antimonselite (antimony triselenide), Al(Sb), substitutional on Wyckoff letter c (multiplicity 4), selenium coordination number 5, mean neighbour distance 2.84 Å | DFT-HSE06 | distance from the Al atom to its nearest neighbour, Se (charge 0) 2.37 Å | displacement of the Al atom from the lattice site (charge 0) 0.63 Å